Calculated properties

ZnHfN2 (P3m1) | DFT (LDA) | shear modulus (Hill average) 94.97 GPa | Young's modulus (Hill average) 248.2 GPa | elastic constant C11 400.1 GPa | elastic constant C12 141.8 GPa | elastic constant C13 111.6 GPa